First-principles data

[Pd(CH₃N₅)(OH)(H₂O)₂]⁺(aq), square planar, singlet, ligand bound by 1 ring N, protonated at ring N; ligand, in any protonation state: 5-aminotetrazolate by B3LYP-D4/C-PCM with 12 explicit outer waters -> mean bond length from Pd to the ligand's ring N 2.009 Å, mean bond length from Pd to hydroxide 1.992 Å, mean bond length from Pd to water 2.077 Å, number of hydrogen bonds donated to the outer waters 6, number of hydrogen bonds accepted from the outer waters 4
Pca2_1 Hf₀.₅Zr₀.₅O₂ (101) slab in vacuum (7 cation layers), P ∥ c, alternating Hf/Zr planes, unpassivated by one-shot HSE06 on r2SCAN+rVV10 orbitals and geometries (remark: not checked against measurements) -> energy of the crystal that it was cut from relative to the bulk monoclinic (P21/c) phase 66.1 meV per cation
dissociative electron ionisation of an isolated ClO₂F molecule into ClOF⁺, atomic oxygen and 2 outgoing electrons by B2GP-PLYP-D3(BJ)//ωB97X-D3(BJ) (remark: not checked against measurements) -> thermochemical threshold energy at 0 K 13.76 eV
pristine Ru(0001), surface Ru atom (bonded to H and 9 Ru, and to 2 C of the adsorbate; 0.1 Å above the adsorbate-free surface's top heavy atom) beside intact adsorbed acetylacetone (enol), coverage 0.99 × 10¹⁴ cm⁻² by r2SCAN+rVV10 -> bond length Ru-H 1.84 Å, shortest bond length Ru-Ru 2.63 Å, longest bond length Ru-Ru 2.79 Å, shortest bond length Ru-C (to the adsorbate) 2.46 Å, longest bond length Ru-C (to the adsorbate) 2.51 Å
Rh in Fm-3m, jump of one solute V atom into a neighboring Rh vacancy, 2.69 Å jump with fractional vector 0, 0.5, 0.5 by PBEsol + a wind-force scattering model (remark: the same calculation in r2SCAN missed its lab check; not relaxed in its magnetic state; its sign is often wrong in transition metals) -> electron-wind coefficient K, the wind's effective charge times the resistivity (negative if pushed along the electron flow) (current along the jump) 120 μΩ cm
gas-phase dissociation ClNO2⁺ (in loosely held pieces) → ClNO + O⁺ by ωB97M-V//ωB97X-D3(BJ) (remark: not checked against measurements; unsure, as CCSD(T) disagrees) -> dissociation energy at 0 K 5.93 eV
SiO₂ layer on the 4H-SiC(11-20) surface, Si atom (bonded to 3 O at 1.62 to 1.63 Å and 1 Si at 2.46 Å; 1.3 Å from the defect's centre; 4.5 Å into the amorphous SiO2 from the interface) at an O vacancy (charge 0; 4.0 Å into the amorphous SiO2 from the interface) in a stack by HSE06 ΔSCF (remark: atoms' shifts narrowly missed their lab check; one small model of the interface; the frozen core made Si's shifts 12% too large in test molecules) -> core-level Si 2p binding-energy shift (relative to the same atom without the defect) -0.65 eV
SiF2I2 adsorbed on Si-terminated C54-TiSi2(111) by detailed balance with unit sticking on rev-vdW-DF2 (remark: this method missed its lab check on binding energies) -> log10 of the desorption rate constant in s⁻¹ (200 °C) 12.8, log10 of the desorption rate constant in s⁻¹ (300 °C) 13.4, log10 of the desorption rate constant in s⁻¹ (400 °C) 13.8
a-InGaO (In:Ga = 2:1), In atom (bonded to 4 O at 2.02 to 2.21 Å), pristine structure from quench run 1 by r2SCAN with semicore states (remark: such values missed their lab check, which had only other elements; a learned potential made the glass) -> quadrupole coupling C_Q of ¹¹⁵In -403 MHz
a-GaZnO (Ga:Zn = 1:1), O atom (bonded to 1 Ga and 2 Zn; 2.64 Å from the defect) at an O vacancy (charge 0; the missing O was bonded to 2 Ga and 1 Zn; nearest metals Ga at 1.4 Å, Zn at 1.8 Å, Ga at 2.1 Å, Ga at 3.3 Å and Zn at 3.3 Å) by DFT-r2SCAN (remark: such values missed their lab check; a learned potential made the glass) -> quadrupole coupling C_Q of ¹⁷O 4.61 MHz, field-gradient asymmetry η 0.66
α-AlF3(01-12) at its fivefold site, top Al atom (originally bonded to 5 F) carrying 1 H (the surface has 1 F fewer), 1.92 nm² cell by r2SCAN+rVV10 (remark: a state may be metastable) -> Bader charge of the Al atom 2.61 e, outward displacement of the Al atom 0.00 Å, length of the Al atom's shortest bond to the surface 1.74 Å, number of the Al atom's remaining bonds to the surface 4
h-BN-like Al₀.₆₇Sc₀.₃₃N with 33.3% Ga substitution on the cation sublattice, layers constrained to be planar, fully relaxed, single Sc₁₆Al₁₆Ga₁₆N₄₈ SQS by HSE06 on r2SCAN+rVV10 geometries (remark: not checked against measurements) -> energy relative to the wurtzite phase 153.5 meV per formula unit